Calculated properties

tetragonal CaSnO3 in P4/mbm was studied in LDA, where its electron effective mass equals 0.30 m_0.